CSi5 in P3m1, at 3 GPa by PBEsol → cell length a 3.529 angstrom, unit-cell edge length c 8.980 angstrom, crystallographic density Dx 2.614 g/cm^3, mean nearest-neighbour distance 2.111 angstrom, C-site bond length averaged over the 4 nearest neighbours 2.053 angstrom
SiCO4 in C2 by PBEsol → cell length a 8.915 angstrom, length of lattice vector b 5.211 angstrom, unit-cell edge length c 6.972 angstrom, crystallographic density Dx 2.138 g/cm^3, mean nearest-neighbour distance 1.407 angstrom, β angle of the conventional unit cell 93.11 deg
WMo2C3 in P-6m2, +1% uniaxial strain along [1-100] by r²SCAN → cell length a 2.935 angstrom, unit-cell edge length c 8.472 angstrom, crystallographic density Dx 10.88 g/cm^3, mean nearest-neighbour distance 2.198 angstrom, shortest center-to-vertex distance in the C coordination polyhedron 2.197 angstrom, first-shell C bond distance (max.) 2.209 angstrom
W3Re in Pm-3n by PBEsol → cell length a 4.992 angstrom, crystallographic density Dx 19.69 g/cm^3, mean nearest-neighbour distance 2.570 angstrom; vs experiment: W3Re (A15, Pm-3n): a = 5.018 Å (film)